* tetragonal Pa2ReC2 (I4/mmm, No. 139): r2SCAN meta-GGA V/N 16.2 A^3/atom
* CrB-type ThPt: r2SCAN meta-GGA V/N 24.7 A^3/atom